Simulation summary

Formula & Theory & Remark & Result \\
\hline
a-TaHfZrOx (Ta:Hf:Zr = 38:32:30) & r²SCAN+rVV10 & a learned potential made the glass & mass density 7.785 g/cm³; Young's modulus of elasticity 128 GPa; average cation coordination number 6.28; mean bond length ⟨d⟩ 2.072 Å; ΔE_form -3.42 eV atom⁻¹ \\
a-As–Te–Se (27 at.% As, 59.9 at.% Te and 13.1 at.% Se) & r²SCAN+D3 & a learned potential made the glass & energy of formation per atom 0.0880 eV atom⁻¹ \\